* Ruddlesden-Popper Sr3Fe2O6, +4.5% shear deformation between [001] and [110]: PBEsol+DMFT (remark: not the ground state) largest persistent d-electron local moment in the paramagnet 4.626 μ_B, largest instantaneous d-shell moment m_inst 4.661 μ_B
* In1 Pd1 Pt1 (space group C2/m, monoclinic): PBEsol+DMFT largest persistent d-electron local moment in the paramagnet 0.016 μ_B, largest instantaneous d-shell moment m_inst 0.695 μ_B, m*/m_band 1.013
* Co1 Ta5 (space group Cmmm, orthorhombic): PBEsol+DMFT largest persistent d-electron local moment in the paramagnet 0.516 μ_B, largest instantaneous d-shell moment m_inst 1.551 μ_B, m*/m_band 1.437
* Cr1 Rb1 Se2 (space group R3m, rhombohedral): PBEsol+DMFT largest persistent d-electron local moment in the paramagnet 3.277 μ_B, largest instantaneous d-shell moment m_inst 3.467 μ_B
* Cu1 Pt1 Rh1 Ta1 (space group F-43m, cubic): PBEsol+DMFT largest persistent d-electron local moment in the paramagnet 0.112 μ_B, largest instantaneous d-shell moment m_inst 1.210 μ_B, m*/m_band 1.069
* Au3 Pd2 (space group Immm, orthorhombic): PBEsol+DMFT largest persistent d-electron local moment in the paramagnet 0.018 μ_B, largest instantaneous d-shell moment m_inst 0.630 μ_B, m*/m_band 1.031
* α-iron disilicide: PBEsol+DMFT largest persistent d-electron local moment in the paramagnet 0.186 μ_B, largest instantaneous d-shell moment m_inst 1.571 μ_B, m*/m_band 1.359
* Co1 Cu8 (space group I4/mmm, tetragonal), at the lattice parameters of Cu8Al: PBEsol+DMFT largest persistent d-electron local moment in the paramagnet 1.328 μ_B, largest instantaneous d-shell moment m_inst 1.711 μ_B, m*/m_band 3.510
* spinel MgV2O4 (space group Fd-3m, cubic), biaxially strained by +3% in the (001) plane, cell otherwise fixed: PBEsol+DMFT (remark: not the ground state) largest persistent d-electron local moment in the paramagnet 1.946 μ_B, largest instantaneous d-shell moment m_inst 2.145 μ_B
* As2 Co2 Ta1 (space group P-3m1, trigonal): PBEsol+DMFT largest persistent d-electron local moment in the paramagnet 0.147 μ_B, largest instantaneous d-shell moment m_inst 1.385 μ_B, m*/m_band 1.278
* Ti3 Y1 (space group P63/mmc, hexagonal): PBEsol+DMFT largest persistent d-electron local moment in the paramagnet 0.231 μ_B, largest instantaneous d-shell moment m_inst 1.687 μ_B, m*/m_band 1.244
* HfZr2Co6Sn3 (space group Immm): PBEsol+DMFT largest persistent d-electron local moment in the paramagnet 0.602 μ_B, largest instantaneous d-shell moment m_inst 1.463 μ_B, m*/m_band 2.170